DFT results

At the PBE0-D3(BJ) level, the gas-phase reaction FeCp2 + NH3 → FeCp(NH2) + CpH (remark: not checked against measurements) shows a ΔH_rxn at 298 K of 141.4 kJ mol⁻¹ and an entropy change of the reaction at 298 K and 1 bar of 114 J/(mol K).

According to PBE0-D3(BJ), the gas-phase reaction Ge(NEt2)4 → GeH(NEt2)3 + EtN=CHMe (remark: not checked against measurements) has a ΔH_rxn at 298 K of 96.9 kJ mol⁻¹ and an entropy change of the reaction at 298 K and 1 bar of 218 J/(mol K).